Computed values

[hybrid DFT (HSE06)] Ga dangling bond (backed by two As and one O) with added SH near the interface of Al2O3 on cation-terminated In0.5Ga0.5As(001), interface 2: In0.5Ga0.5As(001)/Al2O3, lower In0.5Ga0.5As face, cation termination, 0.3 Å into In0.5Ga0.5As (remark: one site in one model; shallow levels aren't counted; a lower structure may be missing; the passivant also bonds to other atoms): sole stable charge state within the In0.5Ga0.5As band gap = 0.00 e